DFT results

Crystal & Symmetry & Method & Result \\
\hline
cubic Mg2Sn3Se8 & P2_13, no. 198 & r²SCAN+rVV10 & mass per unit volume 5.11 g/cm3; E_compound − E_competing phases 36 meV/atom; cohesive energy of the solid 3.47 eV atom⁻¹ \\
LiPt4 & P63/mmc & r²SCAN & mass per unit volume 12.48 g/cm3; E_compound − E_competing phases 469 meV/atom; cohesive energy of the solid 4.78 eV atom⁻¹; D(EF) 0.94 per eV per atom \\